{"formula": "ordered GaAs0.8Sb0.2", "sg": "R3m, no. 160", "xc": "r²SCAN", "unit-cell edge length a [Å]": 4.076, "cell length c [Å]": 49.92, "density [g/cm³]": 5.342, "mean nearest-neighbor separation [Å]": 2.468}